DFT results

VASP (PBEsol) run on L12-structured Rh₃Ta with the Ta-richness parameter set to 0.8 finished: average surface energy per unit area = 2.82 J m-2, spread of work function values = 402 meV, mean value of the surface stress = 2.01 N/m
PBEsol run on 0.95 µm of GeSi, doped to 1e15 cm⁻³ finished: formation energy with respect to the binary compounds = 14.4 meV per atom